First-principles data

[r²SCAN+rVV10] SnTaTe2 (P-6m2): net moment = 0.00 μB per atom